Compound  Space group  System  Method  Remark  Result
beta-Si3N4  P63/m  C on Si's site next to Ti on Si's site, charge -1, spin 1/2, about Cs symmetry, nucleus: Si with 4 N at 1.73 to 1.74 Å, 4.74 Å from the atom with the most spin  r2SCAN on HSE06 geometries  -  ∫(ρ↑ − ρ↓) dV over the atom's Voronoi cell 0.002 electrons
HfO2  Pca21  Si on Hf's site next to a vacancy of O, charge +1, spin 1/2, on the O site with 4 Hf at a mean 2.18 Å, about C1 symmetry, nucleus: Hf with 6 O at 2.02 to 2.26 Å, with the most spin  HSE06  the electron may be partly the host's own  ∫(ρ↑ − ρ↓) dV over the atom's Voronoi cell 0.299 electrons; Ns↑ − Ns↓ in the atom's PAW sphere 0.005 electrons; atomic p spin population ρp (PAW sphere) 0.007 electrons; d-projected spin magnetization within the atom's PAW sphere 0.156 electrons
zircon-type hafnium(IV) silicate  -  pair made of Si-site Al and antisite Si on the Hf sublattice, charge 0, spin 1/2, about C1 symmetry, nucleus: Hf with 8 O at 2.10 to 2.43 Å, 3.54 Å from the atom with the most spin  HSE06  a lower, rearranged state exists  ∫(ρ↑ − ρ↓) dV over the atom's Voronoi cell -0.003 electrons; d-projected spin magnetization within the atom's PAW sphere -0.003 electrons
θ-aluminum(III) oxide  -  pair made of Al-site Hf and a missing Al atom, charge -1, spin 1/2, on the Al site with 4 O at a mean 1.77 Å and the Al site with 6 O at a mean 1.93 Å, about Cs symmetry, nucleus: Hf with 6 O at 1.98 to 2.17 Å, part of the defect, 6.58 Å from the atom with the most spin  DD-PBE0 on HSE06 geometries  -  ∫(ρ↑ − ρ↓) dV over the atom's Voronoi cell 0.000 electrons